With r2SCAN meta-GGA, we obtain for O_P–Be_In in zinc blende indium phosphide (F4̄3m, No. 216) (in its lowest form at each charge) a trace of the relaxation volume tensor for q = +2, EF at the VBM of 15.6 Å^3, a relaxation volume in charge state +2 with the Fermi level at the conduction band minimum of 42.9 Å^3, a biaxial strain coefficient of the defect formation energy ((001) plane, tensile positive), lowest value over all orientations, charge state +2, Fermi energy at the valence-band edge of -87 meV/%, a largest (most positive) strain derivative of the formation energy among defect orientations, (001) biaxial tension, charge state +2, Fermi level at the valence band maximum of -6 meV/%, a strain derivative of the defect formation energy for uniaxial stress along [110] (tensile strain positive), charge state +2, EF at the VBM, minimum over defect orientations of -56 meV/% and a maximum strain derivative of the defect formation energy over orientations, uniaxial tension along [110], charge state +2, Fermi level at the VBM of 11 meV/%. Calculations on the reaction O-GaMe2* + OH → O-GaMe(CH2)* + H2O (hydrogen abstraction by a radical; following O-H* + GaMe3 → O-GaMe2* + CH4; the grafted Ga is bonded to one O and one OH of the surface) on (101) face of α-cristobalite (SiO₂) bearing 4.9 single silanols (≡Si–OH) per square nanometre (1.63 nm² cell) with r2SCAN+rVV10 (remark: no other adsorption site was searched) yield a change in zero-point energy upon adsorption, before any reaction of 0.09 eV. Calculations on the vapor-phase conversion of RhF₆ to Rh(N(CH₃)₂)F₅ by ligand exchange with SiH₃N(CH₃)₂ (byproduct SiH₃F) with PBE0-D3(BJ)//ωB97X-D3(BJ) (remark: not checked against measurements; spin-contaminated) yield a H(products) − H(reactants) at 298 K of -342.7 kJ/mol. Calculations on Hᵢ–Y_Hf in polar orthorhombic hafnium oxide (Pca2₁, No. 29) (charge -1, spin 1/2, about C1 symmetry, nucleus: Hf with 7 O at 2.01 to 2.27 Å and 1 H at 2.18 Å, 2.18 Å from the atom with the most spin) with PBEsol on HSE06 geometries (remark: this charge is never the stable one; the electron may be partly the host's own) yield an integrated spin magnetization in the atom's Voronoi volume of 0.070 electrons. Calculations on the band of the Zn-O stretch of O bonded to Mo and Zn (mixed with the Zn-O stretch of O bonded to Mo and three Zn; one mode per cell) at the reacting site after the step MoO2Cl2 → MoO2Cl* + Cl* on bare (101̄0) surface of wurtzite ZnO (1.3 nm² cell) with rev-vdW-DF2 (remark: not checked against measurements; the product may have lower forms) yield an infrared band strength per cell for out-of-plane polarisation of 17 km/mol. Calculations on the band of the antisymmetric Mo-O stretch of O bonded to three Mo and Si (the higher in wavenumber of 2 such; one mode per cell) at the reacting site after the step SiMe3(NMe2) → SiMe3* + NMe2* on Mo(110) with 0.5 ML O in threefold hollows, (2×1) (1.1 nm² cell) with r2SCAN+rVV10 (remark: not checked against measurements; the product may have lower forms) yield an infrared band strength per cell for out-of-plane polarisation of 0.0 km/mol. Calculations on CH₃ on Si-terminated tetragonal WSi₂(112) in the presence of preadsorbed bromine (6.4 × 10¹⁴ atoms/cm²) (1.24 nm² cell) with r2SCAN+rVV10//rev-vdW-DF2 (remark: the same calculation in rev-vdW-DF2 missed its lab check on clean surfaces; the surface itself rearranges; the layer rearranges into a higher form than its reference, and a lower one may exist; the layer has a lower arrangement that the search missed) yield an energy of adsorption (negative = exothermic) of -1.97 eV and a change in E_ads with respect to the pristine surface (positive = less strongly bound) of 0.90 eV. Calculations on In_Ge–Al_Ge in germanium-I (net spin 1 μB at charge -1 and 0 μB at charge -2) with HISS (remark: the pair isn't bound at some charges) yield a ΔQ (-1/-2) of 2.32 amu^½ Å and a peak atomic displacement for the -1/-2 charge-state pair of 0.12 angstrom. Calculations on a Ti atom (in C4H11O3Ti; bonded to 3 O, and to 2 O of the surface) of the adsorbed product of the step O-Ti(OEt)3* + H2O → O-Ti(OH)(OEt)2* + EtOH (earlier: Ti(OEt)4 monomer binds at O-H and loses OEt as EtOH) on hydroxylated anatase TiO2(001), with 4.7 terminal OH per nm² (coverage 0.78 per nm²) with HSE06 ΔSCF on r2SCAN+rVV10 geometries (remark: its lab check passed, but had no case like this; the real surface's full reconstruction is left out; its calibration, in a metal, may not carry over; the product may have lower forms; less sure for a transition metal in a compound) yield a Ti 2p3/2 core-level binding energy (CLBE, from the surface's pre-adsorption vacuum level, aligned to one measured peak) of 463.03 eV. Calculations on a 5-layer stack of InSe in AbbA CaaC AbbA BccB CaaC stacking (sites lettered from the bottom, anions in capitals) with rev-vdW-DF2 with spin-orbit coupling (remark: not checked against measurements) yield an E_VBM relative to the top-surface vacuum level, at k = Γ + 0.12(K − Γ) of -5.564 eV, a fraction of the VBM state localized on layer 1 from the bottom of 11 %, a fraction of the VBM state localized on layer 2 from the bottom of 23 %, a fraction of the VBM state localized on layer 3 from the bottom of 30 %, a fraction of the VBM state localized on layer 4 from the bottom of 24 % and a fraction of the VBM state localized on layer 5 from the bottom of 12 %. With HSE06 on r2SCAN geometries, we obtain for a primary W recoil in tungsten diselenide (2H polytype, bonded to 6 Se, 150-atom cell at 0 K, at r2SCAN+rVV10's lattice, kicked along [-1 0.52 0.48 0.11], 36° from pointing at a bonded neighbour, on a line that passes 0.9 Å from the W atom 3.2 Å ahead, one trajectory after a recoil of 51.4 eV) (remark: not checked against measurements) a highest potential energy of any trajectory frame, referenced to the ideal crystal of 40.62 eV. With ωB97X-D3(BJ), we obtain for an intermediate on the gas-phase potential energy surface for RhCl(PF₃)₂ + SiHCl₃ → Rh(SiCl₃)(PF₃)₂ + HCl (singlet, whose only reacting bonds are the old Rh-Cl and the new Rh-Si) a H–Cl separation for the bond created by the reaction of 3.84 angstrom and a MBO(H–Cl) for the bond formed during the reaction of 0.04. Calculations on the reaction N-GaMe2* + N2H4 → N-GaMe(NHNH2)* + CH4 (co-reactant's ligand exchange; following N-H* + GaMe3 → N-GaMe2* + CH4; the grafted Ga is bonded to one N and one NH2 of the surface) on β-Si₃N₄(0001) (NH₂: 6.0/nm², NH: 6.0/nm²) (1.50 nm² cell) with HSE06-D3(BJ)//r2SCAN+rVV10 (remark: r2SCAN+rVV10 missed its lab check on barriers) yield an activation energy Ea measured from the adsorbed state of 1.57 eV, a ΔE‡ relative to separated reactants of 1.01 eV and a reverse activation energy from an intermediate of 2.03 eV. With HSE06 hybrid DFT, we obtain for a missing Si atom close to the Si₄O₅N₂/Si(001) heterointerface (7.7 Å into the Si from interface 1, at a site bonded to 4 Si) (remark: one site in one model; this method missed its lab check) an isotropic 29Si hyperfine parameter at the most spin-polarized atom in charge state +1 of -236.4 MHz. Calculations on the conversion of adsorbed N₂H₄ to adsorbed NH₂NH plus adsorbed hydrogen on Ru(101̄5) covered beforehand by 1.2 DMPD per nm² (1.69 nm² cell, dmpd: 2,4-dimethylpentadienyl) with rev-vdW-DF2 (remark: not checked against measurements) yield a ΔE_rxn (species adsorbed separately) of -0.66 eV. Calculations on an O atom (bonded to 2 Ga and 2 Zn; to 1 Ga and 2 Zn without the defect; 3.62 Å from the defect) at an O vacancy (charge +2; the missing O was bonded to 1 Ga and 3 Zn; nearest metals Zn at 2.0 Å, Zn at 2.1 Å, Zn at 2.1 Å, Ga at 2.5 Å and Zn at 3.2 Å) in a-In–Ga–Zn–O with cation ratio In:Ga:Zn = 1:3:6 with LAK on r2SCAN geometries (remark: such values missed their lab check; a learned potential made the glass) yield a ¹⁷O quadrupole coupling C_Q (eQV_zz/h) of -1.78 MHz. Calculations on a vacancy of Zr in ZrSiO4 (I41/amd) (charge -1, spin 1/2, about C1 symmetry) with PBEsol on HSE06 geometries (remark: this charge is never the stable one; the state is in doubt) yield an integrated spin density summed over all O sites of 1.02 electrons, an integrated spin density summed over all Si sites of -0.01 electrons and an integrated spin density summed over all Zr sites of -0.01 electrons. Calculations on Ni_Ga in alpha-gallium oxide (R3̄c, No. 167) (charge -1, 2 unpaired electrons, no free-carrier scattering, 1e20 defects/cm³, 300 K, relaxation-time approximation) with r2SCAN + T-matrix and Boltzmann transport (remark: this method missed its lab check on dopants that give free carriers; the defect's scattering is probably a little low; leaves out scattering by the defect's spin or reorientation) yield a frequency below which phonons carry 50% of the heat of 2.6 THz and a MFP at the 50% point of the phonon thermal conductivity accumulation function of 69 nm. With r2SCAN meta-GGA, we obtain for a single interstitial Rh atom in a-Zn₂SiO₄ (mean over cells' lowest sites) (remark: not checked against measurements; a learned potential made the glass) a transition level (+/3+) above Ev of 1.08 eV, a donor level (0/+) above Ev of 2.30 eV and an acceptor level (-/0) above Ev of 2.43 eV. With r2SCAN with HSE06 band edges, we obtain for C_Zn in zinc blende ZnS (in the growth that favours it most, with chemical potentials relative to the elements of 0 eV for C and -1.97 eV for Zn) (remark: not checked against measurements) an E_f(q = +2, EF = E_VBM) of 2.30 eV, an E_f(q = +1, EF = E_VBM) of 3.04 eV, an E_f(q = 0, EF = E_VBM) of 4.94 eV, an E_f(q = -1, EF = E_VBM) of 7.17 eV, an E_f(q = -2, EF = E_VBM) of 10.43 eV and a formation energy with the Fermi level at midgap of 4.73 eV. With r2SCAN+rVV10, we obtain for the reaction Si-O + HBr → Si-Br + H-O of one molecule with one Si-O bond in MgSiO₃ in non-crystalline form (at one 1.64 Å bond picked for a low transition state, with the attacked Si bonded to 4 O, and the leaving O to 1 Si and 2 Mg at angles of 116° and 134° to the bond) (remark: barely checked against measurements; a learned potential made the glass; other bonds change too; probably about 0.2 eV too low, to judge by coupled cluster on molecules; the search is unsure in glasses with a metal; the highest of 2 saddles; a higher saddle may lie on the way) an energy of the activated complex relative to the free gas and the bare glass of 1.06 eV. Calculations on the reaction iPr-amd* → CH3CH(CH3)NC(CH3)NC(CH3)CH3* + H* on Al/Cu-terminated θ-CuAl2(101) (iPr-amd: N,N'-diisopropylacetamidinate) with r2SCAN+rVV10//rev-vdW-DF2 (remark: not checked against measurements) yield a ΔE_rxn (species adsorbed separately) of 0.09 eV. Calculations on the decomposition step of surface-bound cyclic CH(O)CHCHCHCH to cyclic CCHCH(O)CHCH plus adsorbed H on Rh(100) with r2SCAN+rVV10//rev-vdW-DF2 (remark: not checked against measurements) yield a ΔE_rxn (species adsorbed separately) of 0.39 eV. With B3LYP-D4/C-PCM with no outer waters, we obtain for aqueous [Cr(C3H4N2)2(H2O)4]³⁺ (octahedral, quartet, ligand bound by 2 ring N, protonated at ring N ×2; ligand, in any protonation state: pyrazole) a shortest bond length from Cr to the ligand's ring N of 2.009 Å, a longest bond length from Cr to the ligand's ring N of 2.014 Å, a shortest Cr–O(water) distance of 1.996 angstrom and a Cr–H2O bond length (max) of 2.027 angstrom.